WCoGe (P31m) / r2SCAN / density of states N(E) averaged over approximately EF ± 0.4 eV: 0.638 states/eV per atom / spin polarization near the Fermi level: -24.39 % / largest on-site spin moment: 1.158 μB
GaNi3Pt4 (C2/m), neutral vacant nickel site (Va_Ni) (next to 4 Ni and 8 Pt), 32 atoms per supercell / SOGGA / density of states N(E) averaged over approximately EF ± 0.4 eV: 1.149 states/eV per atom / spin polarization near the Fermi level: -28.86 % / total spin moment ms of the cell: 8.892 μB / largest on-site spin moment: 0.707 μB
Hf5TiCN5 (Pm) / PBEsol / density of states N(E) averaged over approximately EF ± 0.4 eV: 0.305 states/eV per atom
4H-NbSe2 (P-6m2), antimony replacing selenium (Sb_Se) (site 4 of 4), 1/24 substitution / GFN1-xTB (tight binding) / density of states N(E) averaged over approximately EF ± 0.4 eV: 1.105 states/eV per atom
Sn2Rh2Sr (Cmme), bismuth replacing tin (Bi_Sn) (5-fold site), 1/12 substitution / optB88-vdW / density of states N(E) averaged over approximately EF ± 0.4 eV: 0.630 states/eV per atom
A15 Nb3Si (Pm-3n) / r2SCAN / density of states N(E) averaged over approximately EF ± 0.4 eV: 1.031 states/eV per atom
Al4Sc3Y (Im-3m) / r2SCAN / density of states N(E) averaged over approximately EF ± 0.4 eV: 0.454 states/eV per atom / Hill shear modulus: 43.20 GPa / Hill Young's modulus EH: 108.7 GPa / E_mix (ref. YAl and ScAl, both Pm-3m): 31.05 meV per atom / ν_VRH: 0.258
Pd3Se4 (R-3m), neutral vacant selenium site (Va_Se) (site 1 of 2), 28 atoms per supercell / rMS-RPBEl / density of states N(E) averaged over approximately EF ± 0.4 eV: 0.465 states/eV per atom
WTaSe4 (Pmma), neutral vacant tungsten site (Va_W), 24 atoms per supercell / HSE06 (remark: doubtful: the cells may differ in a second way, such as a distortion that only some of them made, so their differences needn't come from the stated change) / density of states N(E) averaged over approximately EF ± 0.4 eV: 0.247 states/eV per atom
IrRuZrSc (F-43m) / mBEEF / density of states N(E) averaged over approximately EF ± 0.4 eV: 0.335 states/eV per atom
Ba2Zn2Al (C2/m), Li substituting for Zn (9-fold site), 1 in 12 / PBEsol / density of states N(E) averaged over approximately EF ± 0.4 eV: 0.791 states/eV per atom
VB3 (C2/m) / vdW-DF3-opt1 / density of states N(E) averaged over approximately EF ± 0.4 eV: 0.185 states/eV per atom
In3Ag13 (Amm2), silicon replacing indium (Si_In) (next to 11 Ag and 1 In), 1/6 substitution / r2SCAN / density of states N(E) averaged over approximately EF ± 0.4 eV: 0.257 states/eV per atom
ZnMoZrHf (P4mm), neutral zirconium-on-zinc antisite (Zr_Zn), 32 atoms per supercell / vdW-DF-cx / density of states N(E) averaged over approximately EF ± 0.4 eV: 0.861 states/eV per atom
CrMoC (P3m1), neutral chromium self-interstitial (Cr_i), 27 atoms per supercell / PBEsol / density of states N(E) averaged over approximately EF ± 0.4 eV: 0.734 states/eV per atom
Ni4SrO8 (R-3m), magnesium replacing nickel (Mg_Ni) (site 1 of 2), x_Mg = 6.25% / rMS-RPBEl / density of states N(E) averaged over approximately EF ± 0.4 eV: 0.442 states/eV per atom / spin polarization near the Fermi level: 59.92 % / total spin moment ms of the cell: 5.999 μB / largest on-site spin moment: 1.152 μB
PtCo4Mo (F-43m) / r²SCAN-L (remark: doubtful) / density of states N(E) averaged over approximately EF ± 0.4 eV: 1.308 states/eV per atom / spin polarization near the Fermi level: -50.53 % / largest on-site spin moment: 1.564 μB
Ga3Al2P3Sb2 (R3m) / vdW-DF3-opt2 / density of states N(E) averaged over approximately EF ± 0.4 eV: 0.049 states/eV per atom
ZrNbAlC (P-6m2), neutral H interstitial, 32-atom cell / r2SCAN / density of states N(E) averaged over approximately EF ± 0.4 eV: 0.328 states/eV per atom
ZnLaSi (P6_3/mmc) / optB88-vdW / density of states N(E) averaged over approximately EF ± 0.4 eV: 0.629 states/eV per atom
A15 AuNb3, lanthanum replacing niobium (La_Nb), x_La = 16.7% / HSE06 / density of states N(E) averaged over approximately EF ± 0.4 eV: 0.706 states/eV per atom
SnGe4Si9 (R3m) / HSE06 / density of states N(E) averaged over approximately EF ± 0.4 eV: 0.044 states/eV per atom
Ta2Mo2C3 (P-1), neutral Mo vacancy, 28-atom cell / HSE06 / density of states N(E) averaged over approximately EF ± 0.4 eV: 0.305 states/eV per atom
Cr (Pm-3n), silicon substitutional (Si_Cr) (14-fold site), 1/32 substitution / r²SCAN-L / density of states N(E) averaged over approximately EF ± 0.4 eV: 0.835 states/eV per atom